Within r²SCAN, HfZrBSi [P4/mmm] is found to have a lowest optical phonon frequency at Γ (imaginary shown as negative) of 113.3 cm⁻¹, a phonon resistivity ρ_ph perpendicular to c at T = 300 K of 11.79 micro-ohm cm, an e-ph resistivity at 300 K (I ∥ c) of 12.45 micro-ohm cm, an electron-phonon coupling constant λ of 0.370 and an electron mean free path (EMFP) at 300 K of 11.08 nm.